First-principles data

* NbTa4B6 (space group Cmmm): r2SCAN, for the best-conducting or the mean polarisation (remark: above a zero of ε1 at 2.23 eV that is too damped to count) energy of the lowest plasmon for the best-conducting or the mean polarisation 23.60 eV
* Sn5Se6 (space group C2/m): Eliashberg theory (on r2SCAN's linear response, with PBEsol's spin-orbit correction) coherence length without defects in r2SCAN, with any correction for spin-orbit coupling 73 nm, product of λ and the phonons' mean square energy in r2SCAN, with any correction for spin-orbit coupling 93 meV², logarithmic mean energy of the phonons that couple 9.2 meV
* double perovskite UCaSr2O6: r2SCAN electronic permittivity by r2SCAN 3.79
* Ga4Se3S (11-20) (space group P63mc): r2SCAN+rVV10 surface energy 0.85 J/m²